Calculated properties

ZrSeTe, nanosheet by PBE+SOC -> work function 4.86 eV
Ge2Sb2SeS4 in Cm, monoclinic by HSE06 (remark: doubtful: it includes the strain energy of another functional's geometry) -> energy of mixing from Ge2Sb2Se5 and Ge2Sb2S5 in the Cm structure 8.806 meV/atom
ZnMgBr4 in C2/m, monoclinic, nanosheet, thickness of 2 layers by LDA -> ionization energy 7.40 eV
Si2CGe in P3m1, neutral Ge vacancy (site 3 of 3), 36-atom cell by PBE -> density of states within about 0.4 eV of the Fermi level 0.172 states/eV per atom
PdAu, (11-20) film, about 8 Å thick, with Ag for the outermost Au by HSEsol -> work function 4.74 eV
Ti2N2O in Cc, monoclinic by PBEsol -> formation energy -1.99 eV per atom
rock-salt ZrC in Fm-3m, (001) surface, 11.7 Å film by PBEsol -> computed band gap 0.00 eV
Sc2AlN3 in P-3m1, neutral N vacancy (next to 6 Sc), 24-atom cell, from the pure elements by r2SCAN (remark: doubtful: it includes the strain energy of another functional's geometry) -> formation energy 4.73 eV